First-principles data

Compound, Symmetry, System, Theory, Remark, Defect formation energy [eV]
triclinic Cu11LaNi, P-1, "neutral Cu-site vacancy (V_Cu) (next to 9 Cu, 2 La and 1 Ni), pure-element reservoirs, 26-atom supercell", DFT (LDA), doubtful: it includes the strain energy of another functional's geometry, 1.30
tetragonal Ge7Rh5, I4mm, "neutral Rh-site vacancy (V_Rh) (5-fold site), 36-atom cell, Ge-rich growth conditions", DFT-HSE06, doubtful: it includes the strain energy of another functional's geometry, 2.39
trigonal PdTe4Zr, P-3m1, "neutral Te interstitial (Te_i), pure-element reservoirs, 24-atom supercell", rev-vdW-DF2, -, 2.62
triclinic ordered In0.125Ga0.75Al0.125P, P1, "neutral P-site vacancy (V_P) (site 4 of 8), pure-element reservoirs, 32-atom supercell", DFT (LDA), doubtful: it includes the strain energy of another functional's geometry, 2.53
tetragonal AgIn3Ti4, I4/mmm, "neutral In-on-Ti antisite defect (In_Ti), pure-element reservoirs, 32-atom supercell", DFT-PBEsol, -, 0.55
LiCNS, Pnma, "neutral Li vacancy, 32-atom cell, from the pure elements", DFT-r2SCAN, -, 3.87
triclinic Hf4SSe9Ta, P1, "neutral Se-site vacancy (V_Se) (site 5 of 9), pure-element reservoirs, 30-atom supercell", rVV10, -, 3.02
monoclinic Al4CaMg8, C2/m, "neutral Mg-on-Al antisite defect (Mg_Al), pure-element reservoirs, 26-atom supercell", DFT-r2SCAN, -, 0.25
Pd5CuSn2, Pbam, "neutral Sn-on-Pd antisite (site 2 of 3), 32-atom cell, from the pure elements", TM, doubtful: it includes the strain energy of another functional's geometry, 0.93
tetragonal Sc2YZn, P4mm, "neutral Sc-site vacancy (V_Sc) (13-fold site), pure-element reservoirs, 32-atom supercell", DFT-PBEsol, -, 1.92
hexagonal STe2Zn3, P63mc, "neutral S-on-Te antisite defect (S_Te) (site 1 of 2), pure-element reservoirs, 36-atom supercell", PET-OMat-S (machine-learned potential), -, -0.62
tetragonal LaPdRhSi2, I-4m2, "neutral Rh-on-Si antisite defect (Rh_Si), pure-element reservoirs, 25-atom supercell", r²SCAN+SOC, doubtful: it includes the strain energy of another functional's geometry, 0.76
monoclinic Al2Ga4N3P3, P2, "neutral Al-site vacancy (V_Al) (site 2 of 2), pure-element reservoirs, 24-atom supercell", DFT-HSE06, doubtful: it includes the strain energy of another functional's geometry, 4.02
monoclinic HfLaN3Nb, P21/m, "neutral La-site vacancy (V_La), pure-element reservoirs, 24-atom supercell", MACE-MPA-0 (machine-learned potential), -, 3.63
tetragonal CaPt2Y, P4/mmm, "neutral Pt-site vacancy (V_Pt), pure-element reservoirs, 32-atom supercell", DFT-PBEsol, doubtful, 1.72
tetragonal HfMgRh4Zn2, P4/mmm, "neutral Zn-site vacancy (V_Zn) (site 2 of 2), pure-element reservoirs, 32-atom supercell", DFT (LDA), doubtful: it includes the strain energy of another functional's geometry, 3.53
trigonal Ca2CuNi3Si2, P3m1, "neutral Si-on-Cu antisite defect (Si_Cu), pure-element reservoirs, 32-atom supercell", DFT-HSE06, doubtful: it includes the strain energy of another functional's geometry, -0.63
BaMg4In8, C2/m, "neutral N interstitial, 26-atom cell, from the pure elements", GAM, doubtful: it includes the strain energy of another functional's geometry, 1.74
orthorhombic Cs2PtSSe, Imm2, "neutral Pt-site vacancy (V_Pt), pure-element reservoirs, 35-atom supercell", PET-OMat-S (machine-learned potential), -, 2.00
Cd6Zn2SSe7, P3m1, "neutral S-on-Se antisite (site 1 of 7), 48-atom cell, from the pure elements", DFT-r2SCAN, -, -0.02
trigonal BaBiO6Rh, P312, "neutral Bi interstitial (Bi_i), pure-element reservoirs, 27-atom supercell", DFT-HSE06, doubtful: it includes the strain energy of another functional's geometry, -2.74
hexagonal AlCMoNb, P63mc, "neutral Al-on-Nb antisite defect (Al_Nb), pure-element reservoirs, 32-atom supercell", DFT-PBEsol, -, 1.54
trigonal In3PtSn2Sr3, P31m, "neutral In-site vacancy (V_In), pure-element reservoirs, 27-atom supercell", DFT-r2SCAN, doubtful, 1.41
orthorhombic ordered Sr0.25Ca0.75Ag, Pmm2, "neutral Sr-site vacancy (V_Sr), pure-element reservoirs, 32-atom supercell", DFT-HSE06, doubtful: it includes the strain energy of another functional's geometry, 1.77
tetragonal Al4CoCuNi2, P4mm, "neutral Co-on-Ni antisite defect (Co_Ni) (site 1 of 2), pure-element reservoirs, 32-atom supercell", vdW-DF2, doubtful: it includes the strain energy of another functional's geometry, 0.05
tetragonal BiSb5Sr8, I-4, "neutral Sr-site vacancy (V_Sr) (site 2 of 2), pure-element reservoirs, 28-atom supercell", DFT-PBEsol, -, 3.40
tetragonal HfPd2Sr, P4/mmm, "neutral Hf-on-Pd antisite defect (Hf_Pd), pure-element reservoirs, 32-atom supercell", DFT-PBEsol, -, 3.19
Se6TaZr2, -, "neutral Zr-site vacancy (V_Zr) in a sheet, pure-element reservoirs, 36-atom supercell", SevenNet-0 (machine-learned potential), -, 3.76
Ti2ZnO, P21/m, "neutral Zn vacancy, 32-atom cell, from the pure elements", DFT-r2SCAN, -, 2.24
Ga3AlN4, I-42m, "neutral Al-on-Ga antisite (site 1 of 2), 32-atom cell, from the pure elements", DFT (LDA), doubtful: it includes the strain energy of another functional's geometry, -1.83
monoclinic Cr5S8, C2/m, "neutral Cr-site vacancy (V_Cr) (site 3 of 3), 26-atom cell, Cr-rich growth conditions", DFT-r2SCAN, not the ground state; doubtful: it includes the strain energy of another functional's geometry, 3.23
monoclinic As3In7Sb4, Cm, "neutral In-site vacancy (V_In) (site 4 of 7), pure-element reservoirs, 42-atom supercell", DFT-PBEsol, -, 1.87